Within r²SCAN+D4, the (10-10) surface of wurtzite AlAs [P63mc] (13.9 Å film) is found to have an EA of 3.80 eV. As measured, AlAs (F-43m) has an electron affinity of 3.5 eV (approximate value).
Neutral interstitial oxygen (O_i) in CdZnS2 [P-4m2] (32-atom simulation cell) was studied in GGA-PBEsol, where its calculated widest band gap in the vicinity of the Fermi level equals 1.254 eV and its calculated E_LUMO − E_HOMO equals 1.254 eV.
The (100) face of WGeSi [I4mm] (t_film = 6.5 Å) was studied in GGA-PBEsol, where its vacuum work function equals 4.91 eV.
Mg3ZnO4 [Pm-3m] was studied in HSE, where its calculated widest band gap in the vicinity of the Fermi level equals 3.931 eV and its calculated E_LUMO − E_HOMO equals 3.931 eV.
Within GGA-PBEsol, the (110) face of wakefieldite (YVO4) (t_film = 7.5 Å) is found to have a calculated electronic band gap of 2.71 eV. In the lab, bulk YVO4 (I41/amd) shows a band gap of 3.5 eV (host of activated phosphor).
Within r²SCAN, Ba2SrPt3Sb3 [R32] is found to have a calculated electronic band gap of 0.00 eV.
GaAlNAs [P3m1] was studied in r²SCAN, where its a-axis length equals 3.583 angstrom and its length of lattice vector c equals 5.946 angstrom.
F substituting for O (next to 3 Mg and 1 Zn) in MgZnO2 [P3m1] (1 in 18) was studied in SevenNet-l3i5 (machine-learned potential), where its substitutional energy equals -0.15 eV.
The (11-20) face of 2H-CuAlO2 (t_film = 4.3 Å) was studied in optB88-vdW (remark: doubtful: it includes the strain energy of another functional's geometry), where its surface energy per unit area equals 1.85 J/m².
Within GGA-PBEsol, lutetium replacing barium (Lu_Ba) in BaSrBi6 [P4/mmm] (substitution level 1/4) is found to have an a-axis length of 4.975 angstrom, a length of lattice vector c of 10.14 angstrom, a doped-site bond distance d_avg, averaged over the 12 nearest neighbours of 3.430 angstrom and a ΔV/V (per-atom volumes) of -1.349 %.
An atomically thin sheet of HfTiS2Se2 [Pm] (layer count 1) was studied in PBE+D3(BJ), where its formation enthalpy equals -1.27 eV atom⁻¹.
Within r²SCAN+D3(BJ), Sc substituting for Mo (next to 6 S) in MoSSe [P-6m2] (1 in 8) is found to have a substitutional energy of -0.10 eV.
Within GGA-PBEsol, the (010) surface of B33 HfNi [Cmcm] (9.7 Å film) is found to have a density of electronic states g(E) within roughly 0.2 eV on either side of the Fermi level of 0.745 states/eV per atom.
Platinum replacing nickel (Pt_Ni) in NiRu3Al4 [Im-3m] (substitution level 1/4) was studied in PW91 (remark: doubtful), where its density of electronic states g(E) within roughly 0.4 eV on either side of the Fermi level equals 0.510 states/eV per atom.
An atomically thin sheet of MoS2 was studied in rSCAN, where its calculated electronic band gap equals 1.98 eV.
Within PBEsol+D3(BJ), gallium replacing germanium (Ga_Ge) (site 1 of 3) in Ge3Si3N8 [Cc] (substitution level 1/6) (remark: doubtful: it includes the strain energy of another functional's geometry) is found to have a substitutional energy of 1.27 eV.
HfTi2N3 [C2/c] was studied in GGA-PBEsol, where its shortest interatomic contact equals 2.114 angstrom.
Sc5InN6 [C2/m] was studied in PET-MAD-S 1.6 (machine-learned potential), where its bulk modulus B equals 192 GPa.
Within GGA-PBE, the (11-20) face of TaSiC2 [P3m1] (t_film = 8.0 Å) is found to have a density of electronic states g(E) within roughly 0.2 eV on either side of the Fermi level of 0.251 states/eV per atom.
Within PET-OMat-S (machine-learned potential), the (100) face of Mg3RuC4 [Immm] (t_film = 5.1 Å) is found to have a surface energy per unit area of 1.13 J/m².
Fe3CoB2 [Fmm2] was studied in r²SCAN (remark: doubtful: it includes the strain energy of another functional's geometry), where its formation enthalpy equals -0.24 eV atom⁻¹.
Within r²SCAN+D3(BJ), bromine replacing sulfur (Br_S) (next to 2 Mo and 1 W) in NbW2MoS8 [Pmm2] (substitution level 1/32) is found to have an a-axis length of 3.213 angstrom, a cell parameter along the b axis of 12.21 angstrom, a length of lattice vector c of 5.575 angstrom, a doped-site bond distance d_avg, averaged over the 3 nearest neighbours of 2.594 angstrom and a ΔV/V (per-atom volumes) of -0.066 %.
PdSeS [P21/c] was studied in GGA-PBEsol, where its formation enthalpy equals -0.29 eV atom⁻¹.
Within GGA-PBEsol, the (11-20) face of AlB2-type CrB2 [P6/mmm] (t_film = 7.4 Å) is found to have a mean nearest-neighbour distance of 1.865 angstrom, a film thickness measured between the outermost atomic centers of 6.069 angstrom and a shortest interatomic contact of 1.681 angstrom.
Within AM05, the (10-10) face of WN [P63mc] (t_film = 5.0 Å) (remark: doubtful: the cells may differ in a second way, such as a distortion that only some of them made, so their differences needn't come from the stated change) is found to have a density of electronic states g(E) within roughly 0.4 eV on either side of the Fermi level of 0.794 states/eV per atom.
Sb4SeSTe4 [Pm] was studied in GGA-PBE, where its hole effective mass (harmonic mean over directions) equals 0.184 m_e, its VRH shear modulus G equals 8.76 GPa, its isotropic Young's modulus in the Voigt–Reuss–Hill (VRH) scheme equals 21.54 GPa, its maximum zone-centre vibrational frequency of the computational cell equals 241.9 cm^-1, its formation energy referenced to the P21/m phases of Sb2SeTe2 and Sb2STe2 equals 0.509 meV atom⁻¹ and its Poisson's ratio from the Hill-averaged bulk and shear moduli equals 0.230.
Within rSCAN, TaFeBi [F-43m] is found to have a volume of 18.3 Å³ per atom.
AgCu2Sn [Pmmn] was studied in GGA-PBEsol, where its formation enthalpy equals 0.01 eV atom⁻¹.
Within PET-OMAD-S+D3(BJ) (machine-learned potential), AlIn2Ga9Se12 [P31m] is found to have a bulk modulus B of 37 GPa.
A slab model of the (110) surface of VPtSi (thickness ≈ 8 Å, indices referred to the ordered cell) was studied in GGA-PBEsol, where its vacuum work function equals 4.64 eV.
Within GGA-PBEsol, CdZnO2 [Pmc21] is found to have a volume of 13.9 Å³ per atom.
The (111) face of face-centered cubic Ag (t_film = 9.6 Å) was studied in EAM (force field), where its surface energy per unit area equals 0.91 J/m². Experimentally, Ag (Fm-3m) has a mean surface energy of 1.14 J/m² (crystal-vapour).